First-principles data

Crystal, Symmetry, Method, Heat of formation [eV per atom]
CaAu, Cmcm, DFT (r2SCAN), -0.9
HoMnSn2, Pbam, DFT (r2SCAN), -0.5